Simulation summary

Formula & Space group & System & Method & Lattice thermal conductivity along the a axis [W/m·K] & Lattice thermal conductivity along the b axis [W/m·K] & LTC along the c-axis [W/m·K] \\
\hline
GaPSe3S & P1, #1 & at 600 K & r2SCAN+rVV10 & 1.8 & 1.8 & 2.2 \\
HfPN3 & C2/c & at 300 K & DFT-r2SCAN & 7.7 & 6.7 & 11 \\